Calculated properties

According to r2SCAN+rVV10, Er/F co-substituted anatase TiO2 with 1 Er on the Ti sublattice and 1 F on the O sublattice per 16 f.u. (cell relaxed to zero stress, most favorable configuration found, in space group Pm) (remark: not checked against measurements) has an average Ti bond length of 1.942 Å, an effective coordination number of Ti of 5.8, an average Er bond length of 2.172 Å and an effective coordination number of Er of 5.8.
According to r2SCAN molecular dynamics, one impact of a neutral 25 eV Kr atom on Si(100)-(2×1), with one Cl on each dimer atom (incident along the normal, aimed at a point 0.1 Å from the highest Si atom, on a line that passes 0.75 Å from Cl 1.9 Å above the top and 0.10 Å from Si at the top, slab at 0 K, depths below the host's highest atom, negative above it) (remark: one trajectory, not a mean) has an E_kin of the slab at 56.4 fs of 15.57 eV, an E_kin of the slab at 73.4 fs of 13.62 eV, an E_kin of the slab at 122.7 fs of 8.35 eV, an E_kin of the slab at 248.4 fs of 5.68 eV, an E_kin of the slab at 371.4 fs of 5.64 eV and an E_kin of the slab at 449.4 fs of 3.98 eV.
At the r²SCAN level, an O atom (bonded to 2 In and 2 Zn; to 2 In and 1 Zn without the defect; 2.41 Å from the defect) at interstitial H (charge -1; as H on metal; nearest metals Ga at 1.7 Å, Zn at 2.2 Å, In at 2.2 Å, Zn at 2.8 Å and In at 3.1 Å) in In-Ga-Zn oxide (amorphous, 1:1:2 metal atomic ratio) (remark: such values missed their lab check; a learned potential made the glass; usually not the lowest form at this charge) shows a ¹⁷O quadrupolar coupling constant C_Q of 3.60 MHz and an EFG asymmetry parameter η of 0.14.
According to HSE06 on r2SCAN+rVV10 geometries, t-HfO2:Y (P42/nmc) with 12.5% Y on the cation sublattice and 3.12% charge-compensating V_O on the O sublattice (film constrained in plane to the (001) net of the polar phase, biaxially strained by 0%, own lowest-energy orientation, alloy modeled by one Hf28Y4O62 SQS) (remark: the same calculation in r2SCAN+rVV10 missed its lab check; the tetragonal cell is distorted, and is tetragonal only on average) has an energy difference from the polar Pca2_1 film, E − E_film(Pca2_1) of 6.8 meV per formula unit.
At the ωB97X-D3(BJ) level, the gas-phase reaction Ru(CH3O)F4 + CH3OH → Ru(CH3O)2F3 + HF (remark: a ground state's spin is unsure) shows a new Ru–O bond length in the first product of 1.79 Å, a MBO of the newly formed Ru–O bond in product 1 of 1.09 and a first product's Hirshfeld charge on ruthenium of 0.87 e.
According to B3LYP-D4/C-PCM with no outer waters, the water-solvated [Mn(C6H5O7)(H2O)3] complex (octahedral, quintet, ligand bound by 1 alcohol O and 2 carboxyl O, protonated at carboxyl O; ligand, in any protonation state: citrate) has a harmonic frequency of the highest-energy normal mode of 3825 cm⁻¹.
According to HSE06 ΔSCF on r2SCAN+rVV10 geometries, a Cl atom (in Cl4W; bonded to W; one of 4 alike) of the adsorbed product of the step O-H* + O-WCl5* → (O)2WCl4* + HCl (earlier: WCl6 binds at O-H and loses Cl as HCl) on amorphous SiO2 surface with OH at an areal density of 4.1 nm⁻² (adsorbed at a surface density of 0.69 × 10¹⁴ per cm²) (remark: not checked against measurements; one small patch, and a learned potential made the glass; the surface is metastable, as it has a lower form; the product may have lower forms; less sure, as electrons probably drifted into a level that the hole pulls down) has a Cl 2p3/2 binding energy minus that of Cl bonded to W in gaseous WCl6 of -0.95 eV.
At the HSE06 level, interstitial H near the Al2O3/Al0.25Ga0.75N(0001) interface (5.0 Å into the Al0.25Ga0.75N from interface 2, the N face, (000-1), of Al0.25Ga0.75N against Al2O3, bonded to 1 N at charge +1, bonded to 1 Al + 2 Ga at charge -1) (remark: one site in one model; a metastable level; this method missed its lab check) shows a defect level above the Al0.25Ga0.75N VBM for a change of charge from 0 to -1 with atoms frozen in the initial-state geometry of 3.28 eV, a reorganisation energy released in charge state -1 after vertical charge transition from 0 of 1.21 eV, a defect level above the Al0.25Ga0.75N VBM for a change of charge from -1 to 0 with atoms frozen in the initial-state geometry of 1.07 eV, a reorganisation energy released in charge state 0 after vertical charge transition from -1 of 1.00 eV and a 1D configuration coordinate offset ΔQ, charge states 0/-1 of 2.0 amu^½ Å.
At the r2SCAN+rVV10 level, the reaction NH3(g) → NH2* + H* (dissociative adsorption) at the two atoms of one dimer (bare C and bare C) on otherwise H-passivated diamond(001)-2×1 (surface supercell of 1.01 nm²) shows a N-C internuclear distance across the new bond in the optimized product structure of 1.46 Å and a H-C internuclear distance across the new bond in the optimized product structure of 1.09 Å.
At the r2SCAN+rVV10 level, a lone Mn adatom on 1.5% biaxially compressed Mo(110) (remark: this method missed its lab check on metal adatoms) shows an energy of adsorption from the free atom (negative for stable adsorption) of -3.324 eV.
According to r2SCAN+rVV10, free-standing SnO2 in the rutile structure (P42/mnm, (110) slab, thickness = 6 cation layers) (2×1, no adsorbates, 2 In_Sn + 1 V_O / 43 Å², dopants mid-film) (remark: not checked against measurements) has a site-averaged indium effective coordination number of 5.0, an average In bond length of 2.082 Å, an average Bader charge of In of 1.94 e, a shortest In–In distance of 3.55 Å, a minimum distance r_min from In to the O vacancy site of 2.14 Å and an avg. bond-vector change (far from dopants) of 0.05 Å.
At the GGA-PBEsol level, the polar Pca2₁ phase of HfO2 with 6.25 cat.% Lu and compensating vacancies on 1.56% of O sites ((111) film, +2% biaxial strain, Hf30Lu2O63 SQS cell, single domain, axis 1 = long axis, axis 3 ∥ P (fluorite reference)) (remark: not checked against measurements) shows an elastic tensor component C44 of 77 GPa, an elastic tensor component C55 of 59 GPa and an elastic tensor component C66 of 101 GPa.
According to ωB97M-V/C-PCM//B3LYP-D4, the aqueous cleavage of the Si-O bond of SiF-O at a corner of the prism Si6O9, on the edge between its two triangles, whose other corners bear H (a cluster model of SiO2) by H3PO4 (3 further explicit waters, etchant at 1 mol/L, associative path) (remark: this method missed its lab check) has a ΔG of the reactant complex vs. separated reactants (25 °C) of 28.2 kJ/mol, a ΔG‡(TS1) vs. separated reactants (Si–O formation, 25 °C) of 47.0 kJ/mol, a relative free energy ΔG of the adduct IM1 at 25 °C (separated reactants taken as zero) of 37.7 kJ/mol, a Gibbs energy change from the separated reactants to transition state 2 (formation of the Si–O bond accompanied by hydrogen transfer) at 25 °C of 48.4 kJ/mol, a ΔG of the second intermediate vs. separated reactants (adduct, 25 °C) of 45.4 kJ/mol and a Gibbs free energy of the third intermediate (adduct) relative to the separated reactants at 25 °C of 70.2 kJ/mol.
At the DD-RSH-CAM level, the Ni_i defect in zinc-blende InAs (space group F-43m, No. 216) (remark: a lower state may be missing; spin-orbit coupling matters here, and is left out; less sure for a partly filled d or f shell; this method missed its lab check) shows a (+/2+) thermodynamic transition level above the valence band edge of 0.33 eV and a (+/2+) thermodynamic transition level below the conduction band edge of 0.21 eV.
According to r²SCAN, an O atom (bonded to 4 In at 2.02 to 2.23 Å) in In-Ga-Zn oxide (amorphous, 5:1:3 metal atomic ratio) (undefected host, quenched structure no. 5) (remark: such values missed their lab check; a learned potential made the glass) has a ¹⁷O quadrupolar coupling constant C_Q of -2.30 MHz and an EFG asymmetry parameter η of 0.44.
At the LAK on r2SCAN geometries level, Sb-doped anatase TiO2 (I41/amd) with 1.56% of the Ti sites substituted (4.6×10²⁰ cm⁻³) (periodically repeated neutral dopants, lattice constants fixed at the undoped r2SCAN values, no SOC) (remark: the same calculation in HSE06 missed its lab check) shows a calculated bandgap shift of the undoped host with the same number of added electrons and a uniform compensating background of 0.021 eV, an optical effective mass of the undoped host with the same number of electrons added in a jellium background of 0.802 m0 and an unscreened plasma frequency of the undoped host with the same number of electrons in a jellium background of 0.886 eV.
At the r2SCAN+rVV10 level, the etch step COF2(g) → COF (on 1 Ge and 1 Si) + F (on 1 Si) (COF2 breaking its C-F bond) on bare Si0.5Ge0.5(100), with buckled dimers (p(2×2)) (1.22 nm² cell) (remark: not checked against measurements; one random arrangement of the alloy; the path starts from an adduct; the saddle covers only a later part of the step; the saddle covers only part of the step) shows a backward activation energy E_a,b of 1.93 eV.
At the RPBE//r2SCAN+rVV10 level, a neutral Sn atom on Si's site in Br-terminated Si(001)-(2×1) (surface supercell of 2.36 nm²) (remark: r2SCAN+rVV10 missed its lab check) shows a segregation energy from the ninth to the top atomic layer, negative if favourable of -0.30 eV, an E(layer 2) − E(layer 9) of -0.09 eV, an E_seg, 9th → 3rd layer, between dimer rows (negative if favorable) of -0.20 eV, an E(layer 3, under a dimer row) − E(layer 9) of 0.06 eV, a fourth-layer segregation energy between the dimer rows, referenced to the ninth layer, negative if favourable of -0.18 eV and a segregation energy from layer 9 to layer 4 (beneath a dimer row), negative if favorable of 0.12 eV.
According to a collision-limit estimate on PBE0-D3(BJ), the gas-phase reaction [GaH2Me]2 → 2 GaH2Me (remark: not checked against measurements) has a log10 of an upper bound on the high-pressure rate constant in s⁻¹ at 200 °C of 6.7, a log10 of an upper bound on the high-pressure rate constant in s⁻¹ at 300 °C of 8.7 and a log10 of an upper bound on the high-pressure rate constant in s⁻¹ at 400 °C of 10.1.
At the PBEsol on rescaled r2SCAN geometries level, Al3Cu2 (space group P-3m1, No. 164) (remark: not checked against measurements) shows a bulk ballistic conductance per unit area along [10-10] at 300 K of 0.591 ×10¹⁵ S/m².
At the LDA level, antipolar o-Hf0.5Zr0.5O2 (Pbca) with 12.5% La cation substitution compensated by 3.12% vacancies on the O sublattice (film constrained in plane to the (111) net of the polar phase, biaxially strained by -2%, own lowest-energy orientation, alloy modeled by one Hf14Zr14La4O62 SQS) (remark: not checked against measurements) shows a pseudocubic lattice parameter, shortest axis of 4.994 Å, a b_pc (a_pc ≤ b_pc ≤ c_pc) of 5.091 Å and a longest pseudocubic lattice constant of 5.204 Å.
At the r²SCAN level, the Fe_i defect in ordered AlSb0.125As0.875 (space group F-43m, No. 216) (ordered phase of the alloy) shows a Q_Bader(Fe), q = +2 of 0.61 e, a Q_Bader(Fe), q = +1 of 0.26 e and a Q_Bader(Fe), q = 0 of -0.15 e.
According to CCSD(T)//ωB97X-D3(BJ), gas-phase ligand exchange between HfI4 and SiH(CH3)3 to form HfHI3 and SiI(CH3)3 (remark: not checked against measurements) has a H(products) − H(reactants) at 298 K of 95.8 kJ/mol.
At the r2SCAN ΔSCF level, a Zn atom (neighbours O at 1.91, 1.99, 2.00 and 2.07 Å; nearest metal Ga at 2.96 Å; 2.43 Å from the defect) at interstitial H (charge +1; as a hydroxyl; nearest metals Zn at 2.3 Å, Zn at 2.4 Å, Zn at 2.5 Å, Zn at 2.6 Å and In at 2.8 Å) in In-Ga-Zn oxide (amorphous, 1:3:6 metal atomic ratio) (remark: not checked against measurements; a learned potential made the glass; includes a lasting rearrangement of the glass; without the cell's charged background, about 0.2 eV higher per unit of positive charge) shows a ΔE_B(Zn 2p) with respect to the pristine-film Zn average of -0.33 eV.